Simulation summary

At the OFR2 level, a (110)-oriented surface of Ti2Ni intermetallic (space group Cmcm) (d_slab = 8.5 Å) shows a density of electronic states g(E) within roughly 0.2 eV on either side of the Fermi level of 1.269 states/eV per atom.
At the GGA-PBEsol level, Mo2VO6 (molybdenum vanadium oxide) (space group P4_2/mnm) shows a density of electronic states g(E) within roughly 0.4 eV on either side of the Fermi level of 0.487 states/eV per atom, a spin polarization near the Fermi level of 27.16 % and a largest on-site spin moment of 0.712 μ_B.
According to GGA-PBEsol, neutral V_{F} in RbBiF6 (rubidium bismuth fluoride) (space group R-3) (vs. pure elements, 24 atoms/cell) has a defect formation enthalpy ΔH_f of 2.33 eV.
At the r²SCAN level, Bi_{Sb} in Mg3Pd4Sb (magnesium palladium antimonide) (space group R-3m) (sublattice concentration 1/4) shows an energy of substitution of 0.75 eV.